Computed values

Crystal, Space group, Case, Method, Remark, Result
bcc Li, -, at 1 GPa, r²SCAN, -, D(E) averaged from about 0.2 eV below to about 0.2 eV above EF 0.430 states/eV per atom; mean magnitude of the group velocity on the Fermi surface 9.281 10⁵ m/s
ZrRuNb2N4, P-6m2, on the lattice of ZrTaNb2N4, rev-vdW-DF2, doubtful, D(E) averaged from about 0.2 eV below to about 0.2 eV above EF 0.505 states/eV per atom
δ-AuSn, P63/mmc, at 2 GPa, PW91, -, D(E) averaged from about 0.2 eV below to about 0.2 eV above EF 0.321 states/eV per atom; mean magnitude of the group velocity on the Fermi surface 11.58 10⁵ m/s
AlNbRu2, P4/mmm, -, GGA-PBEsol, -, D(E) averaged from about 0.2 eV below to about 0.2 eV above EF 0.298 states/eV per atom; mean magnitude of the group velocity on the Fermi surface 4.542 10⁵ m/s; GH 117.4 GPa; VRH-averaged elastic modulus E 302.6 GPa; elastic constant C11 391.0 GPa; elastic constant C12 161.3 GPa
LaRu2Si2, I4/mmm, -, revPBE, -, D(E) averaged from about 0.2 eV below to about 0.2 eV above EF 0.433 states/eV per atom
HfZrN2, P-6m2, -, GGA-PBEsol, -, D(E) averaged from about 0.2 eV below to about 0.2 eV above EF 0.261 states/eV per atom; mean magnitude of the group velocity on the Fermi surface 4.921 10⁵ m/s; GH 163.7 GPa; VRH-averaged elastic modulus E 408.9 GPa; elastic constant C11 524.5 GPa; elastic constant C12 151.4 GPa
TiGa2, P6/mmm, -, WC, -, D(E) averaged from about 0.2 eV below to about 0.2 eV above EF 0.933 states/eV per atom; mean magnitude of the group velocity on the Fermi surface 2.615 10⁵ m/s; highest spin magnetic moment among all atomic sites 0.000 Bohr magnetons
AgIn, P-3m1, -, LDA, -, D(E) averaged from about 0.2 eV below to about 0.2 eV above EF 0.333 states/eV per atom; mean magnitude of the group velocity on the Fermi surface 10.25 10⁵ m/s
ZnIn2, Fm-3m, -, GGA-PBEsol, -, D(E) averaged from about 0.2 eV below to about 0.2 eV above EF 0.361 states/eV per atom; mean magnitude of the group velocity on the Fermi surface 13.39 10⁵ m/s; GH 13.30 GPa; VRH-averaged elastic modulus E 36.64 GPa; elastic constant C11 70.82 GPa; elastic constant C12 39.14 GPa
HfAu2Al, Fm-3m, on the lattice of HfAu2In, LDA, -, D(E) averaged from about 0.2 eV below to about 0.2 eV above EF 0.320 states/eV per atom; mean magnitude of the group velocity on the Fermi surface 7.789 10⁵ m/s
VF2, Fm-3m, -, LDA, -, D(E) averaged from about 0.2 eV below to about 0.2 eV above EF 0.660 states/eV per atom; mean magnitude of the group velocity on the Fermi surface 1.901 10⁵ m/s; spin polarisation of the electronic states near the Fermi level 100 %; highest spin magnetic moment among all atomic sites 2.547 Bohr magnetons
ε-Ti2N, P42/mnm, +1.2% biaxial strain in the (001) plane, AM05, -, D(E) averaged from about 0.2 eV below to about 0.2 eV above EF 0.473 states/eV per atom
HfMoC, P3m1, -, GGA-PBEsol, -, D(E) averaged from about 0.2 eV below to about 0.2 eV above EF 0.676 states/eV per atom; mean magnitude of the group velocity on the Fermi surface 2.193 10⁵ m/s; free-carrier plasma energy averaged over all directions 2.452 eV; basal-plane Drude plasma energy ħω_p 2.555 eV; c-axis Drude plasma frequency 2.231 eV; mean ρ0 × λ over crystal directions 18.55 10⁻¹⁶ Ω m²
hcp Sc, P63/mmc, -, PW91, -, D(E) averaged from about 0.2 eV below to about 0.2 eV above EF 1.989 states/eV per atom; mean magnitude of the group velocity on the Fermi surface 2.349 10⁵ m/s; free-carrier plasma energy averaged over all directions 3.835 eV; basal-plane Drude plasma energy ħω_p 3.129 eV; c-axis Drude plasma frequency 4.954 eV; mean ρ0 × λ over crystal directions 8.873 10⁻¹⁶ Ω m²
TaNbC2, P4/mmm, -, GGA-PBEsol, -, D(E) averaged from about 0.2 eV below to about 0.2 eV above EF 0.330 states/eV per atom; mean magnitude of the group velocity on the Fermi surface 8.658 10⁵ m/s; GH 209.2 GPa; VRH-averaged elastic modulus E 519.0 GPa; elastic constant C11 593.7 GPa; elastic constant C12 253.0 GPa
HfCu2In, Fm-3m, -, LDA, -, D(E) averaged from about 0.2 eV below to about 0.2 eV above EF 0.313 states/eV per atom; mean magnitude of the group velocity on the Fermi surface 7.400 10⁵ m/s
NbMo2, I4/mmm, -, r²SCAN, -, D(E) averaged from about 0.2 eV below to about 0.2 eV above EF 0.463 states/eV per atom; mean magnitude of the group velocity on the Fermi surface 7.891 10⁵ m/s
beta-Sn, I41/amd, +0.8% biaxial strain in the (001) plane, GGA-PBE, -, D(E) averaged from about 0.2 eV below to about 0.2 eV above EF 0.472 states/eV per atom; mean magnitude of the group velocity on the Fermi surface 12.96 10⁵ m/s
NiPtCu2, I4/mmm, -, optB88-vdW, doubtful, D(E) averaged from about 0.2 eV below to about 0.2 eV above EF 1.052 states/eV per atom
InGaPSb, P4mm, -, r²SCAN, -, D(E) averaged from about 0.2 eV below to about 0.2 eV above EF 0.326 states/eV per atom; mean magnitude of the group velocity on the Fermi surface 8.828 10⁵ m/s
RuAl, Pm-3m, on the lattice of NiAl, r²SCAN, -, D(E) averaged from about 0.2 eV below to about 0.2 eV above EF 0.624 states/eV per atom; mean magnitude of the group velocity on the Fermi surface 6.802 10⁵ m/s
B2 YZn, -, -, LDA, -, D(E) averaged from about 0.2 eV below to about 0.2 eV above EF 1.181 states/eV per atom; mean magnitude of the group velocity on the Fermi surface 2.736 10⁵ m/s
L21 ScPd2Ga, -, -, GGA-PBEsol, -, D(E) averaged from about 0.2 eV below to about 0.2 eV above EF 0.486 states/eV per atom; mean magnitude of the group velocity on the Fermi surface 6.217 10⁵ m/s
Hg2S, Pn-3m, -, GGA-PBE, doubtful, D(E) averaged from about 0.2 eV below to about 0.2 eV above EF 0.690 states/eV per atom